{"formula": "Ca3TeO6", "sg": "R-3", "xc": "r2SCAN meta-GGA", "area-weighted mean surface energy from the Wulff construction [J/m²]": 1.17, "percentage area of the main crystallographic form in the equilibrium habit [%]": 32, "flatness of the crystal's equilibrium form": 1.02, "Wulff shape elongation": 1, "sphericity Ψ of the equilibrium particle shape": 0.95, "formation energy of a 5-nanometer particle [eV/atom]": -2.490}
{"formula": "cubic AlSr2SbO6", "sg": "Fm-3m", "xc": "r2SCAN meta-GGA", "area-weighted mean surface energy from the Wulff construction [J/m²]": 1.45, "flatness of the crystal's equilibrium form": 1, "Wulff shape elongation": 1, "sphericity Ψ of the equilibrium particle shape": 0.96, "formation energy of a 5-nanometer particle [eV/atom]": -2.653}